PBE gives tetragonal Na6AsPSe8 in P-4, #81 ((001) biaxial strain, ε = +0.75%) a volume of 25.7 A^3/atom.